Calculated properties

At the r2SCAN on HSE06 geometries level, a substitutional Ta impurity at the Hf site complexed with a substitutional Sr impurity at the Hf site in ferroelectric orthorhombic HfO2 (charge 0, spin 1/2, about C1 symmetry, nucleus: Hf with 7 O at 2.02 to 2.25 Å, 2.08 Å from the atom with the most spin) (remark: this charge is never the stable one; the electron may be partly the host's own) shows a Voronoi atomic spin population ρ of -0.012 electrons.